Calculated properties

Within HSE06, Cu_Te point defect in suspended monolayer 2H-MoTe₂ is found to have a most stable charge state for EF at midgap of 0.00 e, a highest stable charge state of 1 e and a most negative thermodynamically stable charge of -1 e.
N on the S sublattice in 2D Janus WSSe (2H, free-standing monolayer) was studied in HSE06, where its most stable charge state for EF at midgap equals -1 e, its highest stable charge state equals 0.00 e and its most negative thermodynamically stable charge equals -1 e.
O adsorbed on free-standing single-layer GaSe was studied in HSE06, where its most stable charge state for EF at midgap equals 0.00 e and its unique stable charge state equals 0.00 e.
Within HSE06, Sn_S point defect in suspended monolayer 2H-WS₂ is found to have a most stable charge state for EF at midgap of 0.00 e, a highest stable charge state of 1 e and a most negative thermodynamically stable charge of -1 e.
Within HSE06, P on Se's site in free-standing monolayer 1T-ZrSe2 is found to have a most stable charge state for EF at midgap of -1 e, a highest stable charge state of 1 e and a most negative thermodynamically stable charge of -1 e.
substitutional V at the Mo site in freestanding monolayer 2H-MoS₂ under 2% biaxial tensile strain was studied in rev-vdW-DF2, where its most stable charge state for EF at midgap equals -1 e.
Within HSE06, sulfur substituting for germanium in a free-standing black-phosphorus-like puckered GeS monolayer (remark: a charge is only barely stable) is found to have a most stable charge state for EF at midgap of 0.00 e, a highest stable charge state of 2 e and a most negative thermodynamically stable charge of -2 e.
Within r²SCAN+rVV10, vacant S site in free-standing monolayer 1T-ZrS₂ is found to have a most stable charge state for EF at midgap of 2 e.
substitutional O₂ on the S site in freestanding single-layer 1T-SnS₂ was studied in HSE06, where its most stable charge state for EF at midgap equals 0.00 e, its highest stable charge state equals 2 e and its most negative thermodynamically stable charge equals 0.00 e.
Within HSE06, vanadium on Hf's site beside a vacancy of S in free-standing monolayer 1T-HfS2 is found to have a most stable charge state for EF at midgap of 1 e, a highest stable charge state of 2 e and a most negative thermodynamically stable charge of 0.00 e.
Within HSE06, O-site C in free-standing BiOCl single layer (remark: a further charge may be stable) is found to have a most stable charge state for EF at midgap of 2 e, a highest stable charge state of 2 e and a most negative thermodynamically stable charge of -2 e.
Bi on N's site in free-standing monolayer h-BN was studied in dielectric-dependent range-separated hybrid r²SCAN, where its most stable charge state for EF at midgap equals 0.00 e, its highest stable charge state equals 1 e and its most negative thermodynamically stable charge equals -1 e.